DFT results

Within PBEsol ΔSCF on r2SCAN+rVV10 geometries, a surface Ti atom (bonded to 5 N, and to N of the adsorbate; level with the adsorbate-free surface's top heavy atom; one of 3 alike) beside the adsorbed product of the step W(NtBu)2(NMe2)2 → W(NtBu)2(NMe2)* + NMe2* on bare, unpassivated (100) TiN (adsorbed at an areal density of 0.86/nm²) (remark: its lab check passed, but had no case like this; the product may have lower forms) is found to have a XPS chemical shift of Ti 2p3/2 from the substrate component of 0.17 eV. A surface Ti atom (bonded to 5 O, and to O of the adsorbate; 0.7 Å below the adsorbate-free surface's top heavy atom) beside intact adsorbed EtOH on clean (101) face of TiO₂ in the anatase structure (adsorbed at an areal density of 0.86/nm²) was studied in HSE06 ΔSCF on r2SCAN+rVV10 geometries (remark: less sure for a transition metal in a compound), where its XPS chemical shift of Ti 2p3/2 from the substrate component equals 0.03 eV.